Compound  Space group  Case  Functional  Remark  Result  observed
manganese disulfide  Pnma  +1.6% biaxial strain in the (001) plane  DFT (PBEsol)  -  electronic density of states near the Fermi level (within about 0.4 eV) 0.453 states/eV per atom; maximum local spin moment 2.178 μB; ΔE vs. the undeformed cell 3.872 meV per atom; average in-plane normal stress (+ tensile, − compressive) 2.498 GPa  unstrained MnS2 (pyrite, Pa-3): ordered moment 5 μB (for Mn)
BaSr₂Ta₃O₉  P4/mmm  -  DFT (PBE)  doubtful  electronic density of states near the Fermi level (within about 0.4 eV) 0.235 states/eV per atom  -
Co2Ni3Si10  R-3m  -  DFT (PBE)  -  electronic density of states near the Fermi level (within about 0.4 eV) 0.185 states/eV per atom  -
Co₂NiPt₂CuAl₆  Pmm2  -  optB86b-vdW  -  electronic density of states near the Fermi level (within about 0.4 eV) 0.374 states/eV per atom  -
SnPd₄Te₅Se₅  P3m1  -1.5% uniaxial strain along [1-100]  DFT-LDA  -  electronic density of states near the Fermi level (within about 0.4 eV) 0.492 states/eV per atom  -
Cu₂ZnPbS₄  Pmn2₁  -  r2SCAN+D3(BJ)  -  electronic density of states near the Fermi level (within about 0.4 eV) 0.375 states/eV per atom  -
perovskite calcium ruthenium trioxide  -  -  DFT (PBEsol)  -  electronic density of states near the Fermi level (within about 0.4 eV) 0.669 states/eV per atom; spin polarization ratio near the Fermi energy -13.23 %; maximum local spin moment 0.632 μB  -
Zr₃VO₈  Pm3̄m  -  DFT (PBEsol)  -  electronic density of states near the Fermi level (within about 0.4 eV) 0.213 states/eV per atom; spin polarization ratio near the Fermi energy 99.73 %; maximum local spin moment 0.920 μB  -
W₆ZnSiSe₆  P6̄  -  WC  -  electronic density of states near the Fermi level (within about 0.4 eV) 0.292 states/eV per atom  -
BaSrPt₁₀  P6/mmm  -1% biaxial strain in the (0001) plane  DFT (PBE)  -  electronic density of states near the Fermi level (within about 0.4 eV) 0.728 states/eV per atom; ΔE vs. the undeformed cell 2.978 meV per atom; average in-plane normal stress (+ tensile, − compressive) -2.421 GPa  -
γ-Co₂Zn₁₁  -  -  DFT (PBE)  doubtful  electronic density of states near the Fermi level (within about 0.4 eV) 0.411 states/eV per atom  -
FePt₃  P4/mmm  +1.6% uniaxial strain along [001]  DFT-LDA  -  electronic density of states near the Fermi level (within about 0.4 eV) 1.018 states/eV per atom; maximum local spin moment 3.081 μB  unstrained FePt3 (phase not stated): ordered moment 3.3 μB (for Fe)
Ti3Nb3Al2C4  P3m1  +0.5% biaxial strain in the (0001) plane  DFT (PBEsol)  -  electronic density of states near the Fermi level (within about 0.4 eV) 0.326 states/eV per atom; ΔE vs. the undeformed cell 0.658 meV per atom; average in-plane normal stress (+ tensile, − compressive) 1.845 GPa  -
cubic rubidium copper trifluoride  -  -  SCAN  -  electronic density of states near the Fermi level (within about 0.4 eV) 0.353 states/eV per atom  -
AgCuAs₂S₂  Pmn2₁  -1% uniaxial strain along [100]  PBE+D3  -  electronic density of states near the Fermi level (within about 0.4 eV) 0.087 states/eV per atom; ΔE vs. the undeformed cell 0.381 meV per atom; σ (uniaxial, tension positive) -0.608 GPa  -
TaNbW₂O₈  Cmm2  +2% biaxial strain in the (010) plane, other dimensions held  DFT (PBEsol)  doubtful: the cells may differ in a second way, such as a distortion that only some of them made, so their differences needn't come from the stated change  electronic density of states near the Fermi level (within about 0.4 eV) 0.372 states/eV per atom; ΔE vs. the undeformed cell 26.61 meV per atom; average in-plane normal stress (+ tensile, − compressive) 11.63 GPa  -
orthorhombic palladium disulfide  Pbca  -  DFT-LDA  -  electronic density of states near the Fermi level (within about 0.4 eV) 0.190 states/eV per atom  -
ScB₃P₄  Amm2  on the lattice of AlB3P4  rVV10  -  electronic density of states near the Fermi level (within about 0.4 eV) 0.198 states/eV per atom  -
hP12-WB2  P63/mmc  +0.5% biaxial strain in the (10-10) plane  DFT (PBE)  -  electronic density of states near the Fermi level (within about 0.4 eV) 0.287 states/eV per atom; ΔE vs. the undeformed cell 1.025 meV per atom; average in-plane normal stress (+ tensile, − compressive) 3.611 GPa  -
Mn₃InC  Pm3̄m  spins ferromagnetic  DFT (PBEsol)  -  electronic density of states near the Fermi level (within about 0.4 eV) 0.924 states/eV per atom; spin polarization ratio near the Fermi energy -29.18 %; maximum local spin moment 1.431 μB  -
Re₂WTiTe₈  Pm  at 1 GPa  DFT-LDA  -  electronic density of states near the Fermi level (within about 0.4 eV) 0.452 states/eV per atom  -
SnSTe  P3m1  -  r2SCAN+rVV10  -  electronic density of states near the Fermi level (within about 0.4 eV) 0.318 states/eV per atom  -
Mg6AuAg  I4/mmm  -  r2SCAN+D4  -  electronic density of states near the Fermi level (within about 0.4 eV) 0.314 states/eV per atom  -
Ba3TaTi2O9  P4/mmm  -2% biaxial strain in the (001) plane  WC  -  electronic density of states near the Fermi level (within about 0.4 eV) 0.180 states/eV per atom  -